DFT results

Crystal, Symmetry, Case, Method, Electron work function [eV]
V3C, Pnma, "(010) surface, 6.5 Å film", r2SCAN, 4.10
MnSn2Y6, -, "(10-10)-oriented film, thickness t ≈ 14 Å (ordered-cell indices), Ge substitution at the outermost Sn sites", HSE06, 2.73